NNaO2W in No. 19 by HSE06+D3 => ΔH_f -1.54 eV per atom
chalcopyrite AgAlS2 in I-42d by a fit to the RPA's screening (on r2SCAN's bands) => range-separation parameter 1.27 Å⁻¹
Cs3N8O8Sc8Zr4 in No. 150 by r2SCAN => mean atomic volume 14.2 Å^3/atom
LuNi4Si in No. 65 by r2SCAN => shear elastic modulus 84 GPa, Young's modulus E 218 GPa
As4Si2Zr3 in No. 59 by r2SCAN => B_0 123 GPa
(301)-oriented As2H6Si3 surface in No. 199 by r2SCAN => surface energy 0.35 J/m^2
HfSb2 in No. 129 by r2SCAN+rVV10 => ΔH_f -0.43 eV per atom
C26Nb21Sc6 in No. 225, H_i by LDA => H binding energy (one added atom) 1.29 eV, volume occupied by a single inserted H atom 0.0 Å^3, change in total magnetic moment of the cell on adding one H atom 0.00 Bohr magnetons
IrSbTe in No. 198, H_i by a hydrogen-like model (on r2SCAN+rVV10's band mass) (remark: a hydrogen-like estimate) => donor ionization energy 0.02 eV, trap depth of the deepest defect level, relative to the nearest band edge 0.02 eV
FeN4V3 in No. 187, Va_N⁰ by r2SCAN => change in total cell magnetization due to one vacancy 0.00 Bohr magnetons
La4NiS3 in P2/c by r2SCAN => ΔH_f -1.84 eV per atom
Au3Li2 in No. 213 by r2SCAN => density ρ 12.86 g/cc, energy relative to competing phases 88 meV per atom, cohesive energy (E_coh) 3.07 eV per atom, electronic DOS g(E_F) 0.31 per eV per atom
CuNSc3Zn2 in No. 227 by r2SCAN => shear elastic modulus 67 GPa, Young's modulus E 168 GPa
orthorhombic La2O7Ti2 in No. 36 by HSE06 => net magnetic moment μ 0.00 μ_B/atom
CuMg8Mn7O24 in No. 2 by r2SCAN+U => ΔH_f -2.24 eV per atom
K3Mg2F7 in I4/mmm by r2SCAN+rVV10 => mean atomic volume 13.6 Å^3/atom
In7K7O16Sc2 in No. 160 by r2SCAN => ΔH_f -2.03 eV per atom
(10-11)-oriented NiZn2 surface in No. 189, without spin polarization by r2SCAN => surface energy 1.40 J/m^2
Ag2In2Li3O10Sc3 in No. 164 by DD-RSH-CAM with spin-orbit coupling => calculated electronic band gap 4.56 eV
Ga4Ir5O20Si in No. 65 by r2SCAN => net magnetic moment μ 0.00 μ_B/atom
GdMg11O36Si12 in No. 25 by r2SCAN => mean atomic volume 8.4 Å^3/atom
HgCdO2 in R-3m by the study of doping limits (r2SCAN, against HSE06's band edges) => n-type pinning energy below the CBM -1.12 eV, p-type Fermi-level pinning energy above the valence-band maximum -0.09 eV, minimum of the electron and hole doping limits -1.12 eV
CuO4Re in No. 82 by r2SCAN => mean atomic volume 22.8 Å^3/atom
(101)-oriented Ca4S5Sn surface in No. 12 by r2SCAN => surface energy 0.42 J/m^2